Within DFT-LDA, Ti2Ni2GeSi [Pmn21] (remark: doubtful: the average over energy may be far from the value at the Fermi level itself, and can even change the other way) is found to have an average DOS within approximately ±0.4 eV of the Fermi level of 0.520 states/eV per atom.
Within r2SCAN meta-GGA, Ni2Au3Al3 [P4mm] is found to have a formation energy per atom of -0.29 eV atom⁻¹.
Within PET-OMAD-S+D3(BJ) (machine-learned potential), Cd3AlGaSnO8 [Cm] (-2% biaxial strain in the (010) plane) is found to have an atomic volume of 12.1 Å³/atom.
Within PBE0@PBE, ordered In0.75Ga0.25Se [P3m1] (+1% uniaxial strain along [0001]) is found to have a calculated electronic band gap of 1.71 eV.
TaSb2PO10 [Amm2] was studied in DFT (PBE), where its electron effective mass equals 0.49 mₑ.
Within DFT (PBE), ordered Sc0.5In0.5N [C2/m] (-1% biaxial strain in the (001) plane) is found to have a calculated electronic band gap of 1.49 eV.
TiNbNi3Al3 [R3m] was studied in DFT (PBEsol), where its atomic volume equals 13.5 Å³/atom.
RuS2 (ruthenium disulphide) [Pnnm] was studied in PBE0@PBE, where its calculated electronic band gap equals 2.15 eV. When RuS2 (pyrite, Pa-3) is measured, the band gap is 1.25 eV (n-type).
Within MACE-MPA-0 (machine-learned potential), ordered Mg0.5Cd0.25Zn0.25O [I4/mmm] is found to have a K0 of 144 GPa.
tetragonal lead titanium oxide (+1.6% uniaxial strain along [001], other dimensions held) was studied in GW (G0W0@PBE), where its calculated electronic band gap equals 3.40 eV.
Sc2Cd3Sb4 [P-43m] (at 1 GPa) was studied in HSE06 hybrid DFT, where its calculated Eg^dir equals 1.520 eV.
ordered V3Sn0.5Ge0.5 [Pm-3] (-1.5% biaxial strain in the (001) plane) was studied in DFT (PBE), where its average DOS within approximately ±0.2 eV of the Fermi level equals 1.325 states/eV per atom, its strain energy Es equals 4.587 meV atom⁻¹ and its avg. in-plane stress (+ = tension) equals -4.034 GPa.
Within PBE+U, SrCr2BiO6 [R3] is found to have an atomic volume of 12.3 Å³/atom.
Within DFT (PBEsol), ordered BaZr0.5Ti0.5O3 [P4/mmm] (-1.5% biaxial strain in the (001) plane) is found to have a calculated Eg^dir of 2.002 eV.
ordered PbZr0.5Ti0.5O3 [I4/m] (-1.2% biaxial strain in the (001) plane) was studied in DFT (PBEsol), where its strain energy Es equals 3.494 meV atom⁻¹ and its avg. in-plane stress (+ = tension) equals -3.549 GPa.
Bi2VAsO8 [I-4] (+1.6% biaxial strain in the (110) plane) was studied in DFT (PBE), where its atomic volume equals 13.4 Å³/atom.